compound, theory, energy from the start [eV]
"Si: the Si(001) surface with 1 Ge, 1 P and 3 H added, structure 6cfb13", r2SCAN, -3.02